Li4Np3Se8 (space group R-3m)
functional: r2SCAN+rVV10
V/N: 25.8 Å^3/atom